Computed values

Crystal  Symmetry  Case  Functional  Remark  Result
Mg₂Pt₃Si  No. 166  point defect Pt_Mg⁰, 24-atom simulation cell  HSE06  -  DOS within ~0.4 eV of EF 0.216 states/eV per atom
MnFe₄PdNi₄  No. 99  point defect Mo_Fe (site 1 of 4), doped with 25% molybdenum  LDA  -  DOS within ~0.4 eV of EF 1.134 states/eV per atom; spin polarization near EF -10.76 %; total magnetization of the cell 12.24 Bohr magnetons; max. atomic spin moment ms 2.602 Bohr magnetons
IrRh₂Pt  No. 123  point defect Mn_Rh, 1-in-16 replacement  r2SCAN-L  doubtful: it includes the strain energy of another functional's geometry  ΔE_sub -0.82 eV
MgGeP2  Fdd2  -  GW (G0W0@r2SCAN)  -  median energy of optical excitations 5.237 eV
Au3Cu  Pm-3m  Pd substituting for Cu, 25% Pd  HSE06  -  DOS within ~0.4 eV of EF 0.246 states/eV per atom
K₄BeP₂(112̄0) surface  No. 166  film thickness 13.8 Å  HSE06  -  E_vac − E_VBM 2.99 eV
Si₂C(110) surface  No. 141  film thickness 6.9 Å  HSE06  -  computed band gap 0.00 eV
KLa2TaO6  R3  Sr substituting for K, 1 in 4  PET-OMat-S (machine-learned potential)  doubtful: the cells may differ in a second way, such as a distortion that only some of them made, so their differences needn't come from the stated change  ΔE_sub -2.29 eV